First-principles data

When the C_Si–Sb_Si pair in Si (charge 0, spin 1/2, about C3v symmetry, nucleus: Si with 4 Si at 2.34 to 2.36 Å, 6.38 Å from the atom with the most spin, mean of 3 alike) is calculated with PBEsol on HSE06 geometries (remark: the isotropic part lacks core polarization), the ²⁹Si isotropic hf coupling (A_xx + A_yy + A_zz)/3 is -7.01 MHz and the ²⁹Si anisotropic HFCC A_aniso (A∥ = A_iso + 2A_aniso) is -0.78 MHz.